DFT results

Calculations on Ca2 Mg1 S1 Te2 (space group Immm) with SevenNet-l3i5 (machine-learned potential) (remark: doubtful: the cell and its end members may not have kept one structure) yield an E_mix (ref. Ca2MgS3 and Ca2MgTe3, both Immm) of 30.76 meV atom⁻¹.